We ran DFT-r2SCAN on Mn2GaSb [P4/nmm, No. 129] and found that its volume per atom is 22 Å³/atom.
We ran DFT-r2SCAN on the (0001) facet of HfNbMn3Al [P63mc, No. 186] and found that its surface energy per unit area is 2.1 J m-2.
We ran DFT-r2SCAN on the (01-12) surface of Co2O3 [R-3c] (no spin) and found that its surface energy per unit area is 1.8 J m-2.
When Mg7Sc5Ti6S24 [P-3m1, No. 164] (double counting: fixed, bands: r2scan, kelvin: 600) is calculated with r2SCAN+DMFT at 600 K with a fixed double counting, the minimum of the magnetic-ion character at the VBM and at the CBM (DMFT, 0 if gapless or if the gap is set by a wide band) is 0.00 %.